Computed values

Rh6Ga2B (Fm-3m) by r2SCAN -> second-order elastic constant C11 322 GPa, second-order elastic constant C12 186 GPa, second-order elastic constant C44 104 GPa
dicesium disulfide (Immm, No. 71) by r2SCAN -> r2SCAN-calculated gap in the absence of spin-orbit effects 2.02 eV